Simulation summary

TaN(100) (cubic, clean, distorted), surface Ta atom (bonded to 5 N, and to Si of the adsorbate; 0.5 Å below the adsorbate-free surface's top heavy atom) beside reacted SiI4 (split into I2Si (on Ta) and 2 × I (on Ta)), adsorbate coverage of 0.65 per nm² / RPBE ΔSCF on r²SCAN+rVV10 geometries (remark: its lab check passed, but had no case like this; the thin slab distorts; the surface is metastable, as it has a lower form; the slab is probably too thin, so it may be 0.4 eV off; its calibration, in a metal, may not carry over; other products may be lower) / BE(Ta 4f7/2) relative to the Fermi edge with single-line experimental calibration 23.44 eV